Calculated properties

Task: estimate the dielectric-dependent range-separated hybrid r²SCAN result for free-standing 2H-MoS$_{2}$ monolayer with an W interstitial inside the layer (remark: a charge is only barely stable).
Answer: lowest-energy charge state for a mid-gap Fermi level 0.00 e, highest stable charge state 1 e and lower limit of the stable charge-state range -1 e

Task: estimate the dielectric-dependent range-separated hybrid r²SCAN result for an isolated Ni adatom on a freestanding 2H-phase WS$_{2}$ monolayer biaxially stretched by 4%.
Answer: lowest-energy charge state for a mid-gap Fermi level 0.00 e, highest stable charge state 1 e and lower limit of the stable charge-state range 0.00 e